Simulation summary

DFT (r2SCAN) predicts that an O atom (bonded to 2 In and 1 Ga; 3.02 Å from the defect) at interstitial H (charge -1; as H on metal; nearest metals Zn at 1.7 Å, In at 2.1 Å, Zn at 2.9 Å, In at 2.9 Å and Ga at 3.3 Å) in amorphous InGaZnO4 of low density (4.75 g/cm³) (remark: such values missed their lab check; a learned potential made the glass; usually not the lowest form at this charge) has a ¹⁷O NMR quadrupolar coupling parameter C_Q of 5.34 MHz and an asymmetry η$_Q$ of the quadrupole coupling tensor of 0.21.